DFT results

Crystal, Space group, Case, Functional, Remark, Result
Ti5NbC3N3, "P3m1, #156", "neutral titanium on the niobium site (TiNb), supercell size: 48 atoms", DFT-r2SCAN, -, DOS within ~0.4 eV of EF 0.330 states/eV per atom
KRuO3(10-11), "R-3m, #166", slab thickness = 17.9 Å, DFT-HSE06, doubtful: it includes the strain energy of another functional's geometry, surface energy per unit area 0.15 J m-2
Ti5Mo2C7, "R-3m, #166", "substitutional silicon on the carbon site (SiC) (site 4 of 4), dopant: Si, 4.76%", DFT-r2SCAN, -, lattice parameter a 3.082 Å; length of lattice vector c 53.26 Å; average distance from the dopant site to its 6 nearest neighbors 2.358 Å; change in average atomic volume 2.490 %
Ca5Ag, "P4/mmm, #123", -, GAM, doubtful: it includes the strain energy of another functional's geometry, formation energy from the elements -0.03 eV per atom
MgPtPdAg, "Pmmm, #47", "neutral palladium on the magnesium site (PdMg), supercell size: 32 atoms", DFT-r2SCAN, -, DOS within ~0.4 eV of EF 0.424 states/eV per atom
MnAu5Cu2, "Pbam, #55", "neutral copper vacancy (VCu), supercell size: 32 atoms", DFT-r2SCAN, -, "avg. 1NN radial relaxation around the defect (+ outward, − inward) -0.013 Å; maximum displacement of a host atom from its unrelaxed position 0.047 Å"
HfNbZn2, "P4/mmm, #123", -, DFT (LDA), -, DOS within ~0.4 eV of EF 0.667 states/eV per atom
Ta3W3C2N4, P3m1, "neutral Ta vacancy (site 1 of 3), 48-atom cell, from the pure elements", DFT-r2SCAN, -, defect formation energy 3.11 eV
RbCl3, R-3m, "F substituting for Cl (2-fold site), 2.08% F", r2SCAN+rVV10, -, calculated max. energy gap near EF 1.863 eV; calculated HOMO-LUMO energy gap ΔEHL 1.863 eV
La2Ti2SiO9, "C2/m, #12", "substitutional hafnium on the lanthanum site (HfLa) (19-fold site), substitution level 1/4", DD-r2SCANH, doubtful, net magnetic moment of the simulation cell (spin only) 0.001 Bohr magnetons; largest atomic spin magnetic moment 0.379 Bohr magnetons
Mn6Co5Ga, "Cmmm, #65", -, PET-OMat-S (machine-learned potential), -, formation energy from the elements -0.09 eV per atom
Sr2ZrPbO6, "P2_1/c, #14", "substitutional lanthanum on the zirconium site (LaZr), substitution level 1/4", r2SCAN+rVV10, -, net magnetic moment of the simulation cell (spin only) 1 Bohr magnetons; largest atomic spin magnetic moment 0.131 Bohr magnetons